DFT results

GGA-PBEsol run on orthorhombic Pd₂Pt₆In in Imm2 finished: E_f = -0.20 eV per atom
rMS-RPBEl run on trigonal Mo₂VSe₂Te₄ in P3m1, neutral selenium-on-tellurium antisite defect (site 1 of 4), 36 atoms per supercell finished: total magnetic moment per cell = 4.075 μ_B, maximum spin magnetic moment on a single atom = 1.233 μ_B